Simulation summary

BaSrAu₄Ag₂Zn₄ in C2/m, at p = 6 GPa by r2SCAN+SOC → computed band gap 0.00 eV
silicon ditelluride in I4̄2d, under uniaxial strain of -1.6% in the [001] direction by r2SCANh → computed band gap 1.82 eV